CePtIn (space group P-62m) | r2SCAN meta-GGA | mean Bader charge (Ce): 1.49 e | mean Bader charge (Pt): -1.61 e | mean Bader charge (In): 0.11 e
SrTm₂S₄ (space group Pnma) | r2SCAN shifted to the HSE06 gap | refractive index at long wavelengths: 2.33 | electronic permittivity: 5.41 | refractive index at 589 nm: 2.44 | birefringence at long wavelengths: 0.049 | birefringence at 589 nm: 0.061 | onset of direct absorption at 1 per μm: 3.56 eV
ordered Ta₀.₇₅Nb₀.₂₅Mn (space group Pmmm) | r2SCAN meta-GGA | elastic constant (C44): 183 GPa | elastic constant (C55): 94.0 GPa | elastic constant (C66): 94.3 GPa
Na₂Co(CO₃)₂ (space group P1̄) | r2SCAN+U | mean spins with what they induce (Co): 3 μB
CsRbPbBr₄ (space group I4mm) | r2SCAN+rVV10 | electron effective mass: 0.34 m_e
Bi₃AlO₆ (space group Cmc2₁) | r2SCAN meta-GGA | electron effective mass: 0.81 m_e
MnNi₁₂Sb₃ (space group P4/mmm), 121Sb Mössbauer spectrum | r2SCAN meta-GGA | mean isomer shift against InSb: 3.01 mm/s
BaPd2Au (space group R-3m) | r2SCAN meta-GGA | calculated band gap with spin-orbit coupling: 0.00 eV
Sr₃Ca₂Sb₃ (space group P6₃/mcm) | r2SCAN+rVV10 | electrons per atom (filled shells, Sb 5s): 1.8 | band centre from the Fermi level (filled shells, Sb 5s): -9.32 eV | electrons per atom (filled shells, Sb 5p): 4.9 | band centre from the Fermi level (filled shells, Sb 5p): -2.46 eV
Pd₂Pt₃Ge₂ (space group C2/m) | r2SCAN meta-GGA | width of hyperbolic range: 0.00 eV | mean interband ε2 from 800 to 2500 nm: 30
Y₂RuGa₃ (space group P6₃/mmc) | r2SCAN meta-GGA | formation energy: -0.71 eV/atom
CrMn₅Co₂ (space group I4/mmm) | r2SCAN meta-GGA | resistivity times mean free path along worst axis: 22.9 ×10⁻¹⁶ Ω m² | spin polarisation of current: 24 %
bismuth indate (space group Pcca) | r2SCAN shifted to the HSE06 gap | calculated onset above band gap: 0.52 eV | onset of direct absorption at 10 per μm: 4.00 eV | direct absorption at 589 nm: 0.00 per μm | efficiency of an ideal solar cell 0.5 μm thick by direct absorption: 3.4 %
TiRhSn (space group P6̄2m) | r2SCAN meta-GGA | electrons per atom (filled shells, Ti 3d): 2.8 | band centre from the Fermi level (filled shells, Ti 3d): -2.23 eV | electrons per atom (filled shells, Rh 4d): 8.4 | band centre from the Fermi level (filled shells, Rh 4d): -3.21 eV | electrons per atom (filled shells, Sn 5s): 1.3 | band centre from the Fermi level (filled shells, Sn 5s): -8.76 eV
La₂Ir₄SbAs₃ (space group P4̄m2), 193Ir Mössbauer spectrum | r2SCAN meta-GGA | mean isomer shift against Ir metal: -0.63 mm/s
GdZnAl (space group P6₃/mmc) | r2SCAN meta-GGA | mean interband ε2 from 800 to 2500 nm: 19